Computed values

* GaBP2 (#156): SCAN formation enthalpy -0.2 eV per atom
* titanium tungsten silicide (TiWSi) (#189): SevenNet-0 (machine-learned potential) formation enthalpy -0.6 eV per atom
* ThRh3 (Pm-3m): PBEsol formation enthalpy -0.7 eV per atom [measured: formation enthalpy = -321.7 kJ/mol (cubic, 298 K)]
* InAl7P5As3 (#8): PBE formation enthalpy -0.5 eV per atom
* WMoS2Se2 (P-6m2): PET-OMAD-S+D3(BJ) (machine-learned potential) formation enthalpy -0.9 eV per atom
* lanthanum lutetium fluoride (LaLuF6) (#10): SevenNet-l3i5 (machine-learned potential) formation enthalpy -4.1 eV per atom
* LaScGe (I4/mmm): PBE formation enthalpy -0.7 eV per atom
* zincblende aluminum phosphide (#216): PBE+D3 formation enthalpy -0.7 eV per atom [measured: formation enthalpy = -0.8628 eV/atom (single crystal, 298 K)]
* HZO (#88): PBEsol formation enthalpy -3.5 eV per atom
* Pb2STe (P4/mmm): PBE formation enthalpy -0.4 eV per atom
* VRe3P4 (Pmm2): PBE formation enthalpy -0.4 eV per atom
* titanium aluminum carbide (Ti3Al3C5) (#194): r2SCAN formation enthalpy -0.7 eV per atom
* CuGaAsCl (#160): r2SCAN+D3(BJ) (remark: doubtful: it includes the strain energy of another functional's geometry) formation enthalpy -0.1 eV per atom
* Pd-Fe compound PdFe5 (#187): PBE (remark: doubtful) formation enthalpy 0.2 eV per atom
* lead tin sulfide (Pb3Sn2S5) (#12): PET-MAD-S 1.6 (machine-learned potential) formation enthalpy -0.6 eV per atom
* tungsten molybdenum telluride (WMo3Te8) (#187): LDA (remark: doubtful: it includes the strain energy of another functional's geometry) formation enthalpy -0.2 eV per atom